Computed values

| compound | case | theory | remark | result |
|---|---|---|---|---|
| slab model of the orthorhombic Pca21 HfO₂ (101) surface (free-standing, 8 cation layers) | polar c axis, F⁻ adsorption on the positive face and F-for-O substitution on the negative face, 2 of each per 36 Å² surface cell | HSE06 on r²SCAN+rVV10 geometries | not checked against measurements; includes the effect of the field from its faces' net charge; the bare film is only metastable; it may have no barrier to the lower form; only metastable | surface charge-pair formation energy E_f with respect to the clean film (per pair, HF in, H₂O out, favorable if negative) -2.652 eV |
| free-standing (112) slab of tetragonal (P42/nmc) ZrO₂ with 8 cation layers | 1 O replaced with 1 NH per face per 37 Å² surface unit cell, indices based on a 3.6 × 3.6 × 5.2 Å unit cell | PBEsol on r²SCAN+rVV10 geometries | not checked against measurements; the bare film is only metastable | surface functionalization energy per O replaced by NH (from the bare film, reactant NH₃, byproduct H₂O, negative if downhill) 0.774 eV |
| free-standing (001) slab of tetragonal (P42/nmc) Hf₀.₅Zr₀.₅O₂ with 6 cation layers | indexed with a = 3.6 Å, b = 3.6 Å, c = 5.2 Å, Hf and Zr on alternating planes, each surface with 1 × (2 F in place of one O) per 26 Å² | LDA on r²SCAN+rVV10 geometries | not checked against measurements; the film left that phase as it relaxed, and what it became depends on the search; the bare film is only metastable | reaction energy relative to the bare film per O replaced by 2 F, consuming HF and releasing H₂O (negative if favorable) -3.114 eV |